| formula | space group | system | functional | remark | result |
|---|---|---|---|---|---|
| BiIn₂Sr₂ | Cmmm, #65 | - | PBEsol | - | N(E) within ~0.2 eV of EF 0.458 states/eV per atom |
| Ru₃PdCo₁₂ | P6̄m2, #187 | - | r2SCAN | doubtful: it includes the strain energy of another functional's geometry | formation energy per atom 0.2 eV atom⁻¹ |
| C6H6AlIO2 | P-1 | - | rVV10 | doubtful | hole effective mass (harmonic mean over directions) 2.414 m_e |
| SnIn₂Si₃O₁₁ | P1, #1 | - | LDA | - | computed lowest direct bandgap 2.306 eV |
| TiWMoCo | Imm2 | -0.5% uniaxial strain along [010] | PET-OMat-S (machine-learned potential) | - | E_strained − E_unstrained 0.226 meV atom⁻¹; axial stress under uniaxial loading (tensile positive) -0.939 GPa |
| RhIrBaO₆ | P3̄1c, #163 | - | r2SCAN-L | doubtful: it includes the strain energy of another functional's geometry | ΔE relative to the P312 configuration -0.290 meV atom⁻¹ |
| Zn₂Hg₄MgSe₇ | Imm2, #44 | - | SevenNet-l3i5+D3(BJ) (machine-learned potential) | - | frequency of the lowest Γ-point optical mode (negative values denote imaginary frequencies) 14.97 cm-1 |
| Li3TaO4 | Pmma | - | SCAN+rVV10 | - | ΔE relative to the Pmn21 configuration 141.6 meV atom⁻¹ |
| CuFeBr2I2 | P1 | +2% biaxial strain in the (001) plane | HSE06 | - | hole effective mass (harmonic mean over directions) 2.344 m_e; maximum spin magnetic moment on a single atom 3.931 Bohr magnetons; E_strained − E_unstrained 0.447 meV atom⁻¹; direction-averaged in-plane stress σip (positive for tension) 0.093 GPa |
| Ru₂Sc | Fd3̄m, #227 | - | r2SCAN | - | formation energy per atom -0.4 eV atom⁻¹ |
| BiGaCd₂O₆ | R3, #146 | - | HSE06 | - | V/N 12 Å3/atom |
| Sc₄PAsBi₂ | P2/m, #10 | (010) biaxial strain, ε∥ = -3%, ε⊥ = 0 | OFR2 | - | N(E) within ~0.2 eV of EF 0.227 states/eV per atom; E_strained − E_unstrained 26.81 meV atom⁻¹; direction-averaged in-plane stress σip (positive for tension) -6.700 GPa |
| Ca2CrO3Br | P4/nmm | - | LDA | not the ground state | magnetic moment 0.4 μB/atom |
| CdZn₂Y₂ | P4/mbm, #127 | in the Y₂Zn₂In lattice | PBEsol | - | elastic constant C44 47.97 GPa; ν_VRH 0.281; speed of sound (longitudinal, polycrystalline) 4.202 km/s; vt (polycrystal) 2.318 km/s; Debye temperature (elastic) 274.8 K |
| In₂Co₂Ir₂ZrHf | P4̄m2, #115 | biaxially strained by -1.6% in the (001) plane | v2-sregTM | - | N(E) within ~0.2 eV of EF 0.313 states/eV per atom; spin polarization around the Fermi energy 88.55 %; maximum spin magnetic moment on a single atom 1.163 Bohr magnetons |
| GaNi₂Ba | P6₃/mmc, #194 | - | rev-vdW-DF2 | - | N(E) within ~0.2 eV of EF 0.609 states/eV per atom |
| C₃H₉ClSi | P2₁/m, #11 | under an applied pressure of 1.5 GPa | HSE06+D3 | - | computed lowest direct bandgap 7.585 eV |
| Ca3V2O7 | I4/mmm | - | LDA | - | N(E) within ~0.4 eV of EF 0.289 states/eV per atom |
| Sn₃Pd₁₂Sb | Fmm2, #42 | - | SOGGA | doubtful: it includes the strain energy of another functional's geometry | formation energy per atom -0.5 eV atom⁻¹ |
| Ga₄AuPt₃Sr₂ | P4̄m2, #115 | - | r2SCAN | - | V/N 20 Å3/atom |
| SnZn₄Mn | R3m, #160 | - | r2SCAN | doubtful | N(E) within ~0.4 eV of EF 0.445 states/eV per atom; maximum spin magnetic moment on a single atom 4.251 Bohr magnetons |
| SnMgB₄ | P6/mmm, #191 | - | PBEsol | - | frequency of the lowest Γ-point optical mode (negative values denote imaginary frequencies) -34.60 cm-1 |
| Sn4S5Te3 | P3m1 | +2% uniaxial strain along [1-100] | r2SCAN+D3(BJ) | - | N(E) within ~0.4 eV of EF 0.235 states/eV per atom; E_strained − E_unstrained 2.022 meV atom⁻¹; axial stress under uniaxial loading (tensile positive) 1.419 GPa |
| Co3PdNi4 | Cm | - | PBEsol | - | magnetic moment 1.0 μB/atom |
| Zr₂PbBaO₆ | Amm2, #38 | in the BaPbTi₂O₆ lattice | PBEsol0 | - | computed band gap 5.3 eV |
| Mo₃V | Fm3̄m, #225 | under an applied pressure of 7.5 GPa | HSE06 | - | computed band gap 0.0 eV |
| MgIr8 | I4/mmm | - | r2SCAN | - | V/N 14 Å3/atom |
| Mo3S3Se2Te | P3m1 | - | PBEsol+DMFT | - | largest screened d-shell local moment in the paramagnetic phase 0.015 Bohr magnetons; largest instantaneous d-shell magnetic moment 1.759 Bohr magnetons |
| YInRu2O7 | Imma | - | HSEsol | not the ground state | magnetic moment 0.4 μB/atom |
| NbMn₂MgO₆ | P1, #1 | - | HSE06 | - | bulk modulus B 155 GPa |
| Al₂CuO₄ spinel | - | under uniaxial strain of -0.5% in the [001] direction | r2SCAN | - | ⟨dNN⟩ 1.913 Å |
| AlGa₇TeSe₇ | P3m1, #156 | under uniaxial strain of +1% in the [11̄00] direction | r2SCAN+D3(BJ) | - | E_strained − E_unstrained 0.640 meV atom⁻¹; axial stress under uniaxial loading (tensile positive) 0.892 GPa |